Simulation summary

DFT (PBEsol) gives the band of the Si-N stretch of NH2 bonded to Si (mixed with the motion of the slab's own bonds; 4 modes per cell) at the reacting site after the step N-H* + HfCl4 → N-HfCl3* + HCl on (101) surface of α-cristobalite SiO2 with 4.9 NH2 groups per nm² (1.6 nm² per periodic cell) (remark: one of several forms of this termination; the product may have lower forms) an average length of the stretching bonds of 1.715 angstrom.
r2SCAN+rVV10 gives the band of the Si-N stretch of NH2 bonded to Si (2 modes per cell) at the reacting site before the step N-H* + SiMe3Cl → N-SiMe3* + HCl on β-Si3N4(0001) functionalized with NH2 at 6.0/nm² and NH at 6.0/nm² (1.5 nm² per periodic cell) an average length of the stretching bonds of 1.728 angstrom and a bond-parallel Cartesian force constant k_∥ between the two bonded atoms of 20.2 eV/Å².